Computed values

1. Cu(hfac)(vtms) adsorbed on Al-terminated θ-CuAl2(001) precovered with 1.6 CH3CH(CH2)CH3 per nm², 1.83 nm² cell, hfac: hexafluoroacetylacetonate, vtms: vinyltrimethylsilane, SiC5H12: rev-vdW-DF2 (remark: this method missed its lab check on clean surfaces; the layer has a lower arrangement that the search missed) ΔE_ads (negative for stable adsorption) -3.61 eV
2. bare m-HfO2(-111) with adsorbed SOCl2, coverage 0.76 per nm², intact: ωB97M-V//r2SCAN+rVV10 (remark: not checked against measurements; partly dissociated, with a bond stretched by over 18%; at best metastable, as a reacted form is lower in r2SCAN+rVV10) binding energy to the surface (negative if bound) -2.12 eV